Calculated properties

compound & symmetry & case & functional & result \\
\hline
SrCu2O3 & Cmmm & In substituting for Sr, 1 in 6 & r2SCAN+D3(BJ) & density of states within about 0.4 eV of the Fermi level 0.309 states/eV per atom \\
Cr₂H₄K₂MgO₁₀ & P1̄, #2 & substitutional vanadium impurity at the chromium site, 1-in-6 replacement & DFT-HSE06 & substitution energy -0.99 eV \\
Ir₂NiSc₃ & P3̄m1, #164 & substitutional cobalt impurity at the iridium site (site 2 of 3), 1-in-12 replacement & DFT-r2SCAN & density of states within about 0.4 eV of the Fermi level 0.483 states/eV per atom \\
AgInSe₃Sn (010) surface & Cmcm, #63 & 13.4 Å thin film & HISS & ionization energy 5.60 eV \\